{"compound": "molybdenum", "space_group": "Fddd", "method": "PBEsol+DMFT", "largest local d moment surviving at long times in the paramagnet [μB]": 0.033, "highest instantaneous on-site magnetic moment of the d electrons [μB]": 1.754, "quasiparticle mass enhancement": 1.106}
{"compound": "Ba2 O6 Ta1 Ti1", "space_group": "Fm-3m", "method": "PBEsol+DMFT", "largest local d moment surviving at long times in the paramagnet [μB]": 0.378, "highest instantaneous on-site magnetic moment of the d electrons [μB]": 1.309, "quasiparticle mass enhancement": 1.608}
{"compound": "Al1 Co5 Ta2", "space_group": "C222", "method": "PBEsol+DMFT", "largest local d moment surviving at long times in the paramagnet [μB]": 0.527, "highest instantaneous on-site magnetic moment of the d electrons [μB]": 1.521, "quasiparticle mass enhancement": 1.602}
{"compound": "chromium monoxide", "space_group": "P4_2/mmc", "method": "PBEsol+DMFT", "remark": "not the ground state", "largest local d moment surviving at long times in the paramagnet [μB]": 3.760, "highest instantaneous on-site magnetic moment of the d electrons [μB]": 3.844}